| Crystal | System | Theory | Remark | Adsorption energy E_ads (negative = exothermic) [eV] |
|---|---|---|---|---|
| C2H6 adsorbed on Si(100)-(2×1), with one F on each dimer atom | coverage 0.85 per nm², intact | RPBE-D3//r2SCAN+rVV10 | not checked against measurements | -0.14 |
| SiHMe3 adsorbed on 4H-SiC(0001), with one H on each top Si atom | coverage 1.02 per nm², intact | r2SCAN+rVV10 | not checked against measurements | -0.25 |
| SiH₂I₂ adsorbed on a bare InP(110) slab | coverage 0.68 per nm², intact | rev-vdW-DF2//r2SCAN+rVV10 | the same calculation in r2SCAN+rVV10 missed its lab check; at best metastable, as a reacted form is lower in r2SCAN+rVV10 | -0.83 |
| H2O adsorbed on bare Si0.5Ge0.5(100), with buckled dimers (p(2×2)) | coverage 0.82 per nm², intact | RPA+rSE@PBEsol//r2SCAN+rVV10 | this method missed its lab check; one random arrangement of the alloy | -0.84 |